CsLuI2Cl2 (space group Cmcm, #63)
functional: r2SCAN+rVV10
D_calc: 3.94 g/cm3
cohesive energy (E_coh): 3.78 eV per atom

Ge2Sb2Te5 (space group P3m1, #156)
functional: rev-vdW-DF2
V/N: 30.4 A^3/atom

CsTaTe3 (space group P63/mmc)
functional: HSEsol
net magnetization: 0.00 μB/atom

CrAs2O7 (space group P1, #1)
functional: r2SCANh
ΔEf: -1.46 eV per atom

Cs2Ac3SbPo4 (space group R-3m, #166)
functional: r2SCAN+rVV10
theoretical E_gap: 1.18 eV

Na3PO4 (space group Fm-3m)
functional: HSE06 hybrid DFT
theoretical E_gap: 3.48 eV

double perovskite Ba2YSbO6, element: Y
functional: r2SCAN, harmonic
r2SCAN-calculated lowest optical vibrational frequency at Γ (minus sign for imaginary modes): 26 cm^-1
highest q = 0 phonon frequency from the analytic part of the r2SCAN dynamical matrix: 760 cm^-1
softest cell-doubling zone-boundary phonon in r2SCAN (imaginary frequencies given as negative): 80 cm^-1
most negative vibrational frequency with the r2SCAN meta-GGA (0 if all frequencies are real): 0 cm^-1
highest r2SCAN phonon frequency: 760 cm^-1
first moment of the normalized r2SCAN phonon density of states: 296 cm^-1

SnF4 (space group C2/c, #15)
functional: GGA-PBE
ΔEf: -2.32 eV per atom
measured: SnF4 (I4/mmm): formation enthalpy = -1188 kJ/mol (298.15 K)